Simulation summary

[r²SCAN] Zn2N in P-3m1: average volume per atom = 13.5 Å³/atom
[r²SCAN+U] CrVO4-III: bulk elastic modulus = 109 GPa [experiment: bulk modulus = 63 GPa (CrVO4-type)]